DFT results

| Crystal | Symmetry | Theory | Energy of mixing from Cd5BeS3Te3 and Mg5BeS3Te3 in the Cm structure [meV/atom] |
|---|---|---|---|
| Mg4CdBeS3Te3 | Cm | WC | 12.15 |